Simulation summary

Compound; Space group; Theory; r²SCAN bandgap excluding SOC [eV]
Sc₄O₄S₃; Amm2; DFT (r2SCAN); 1.93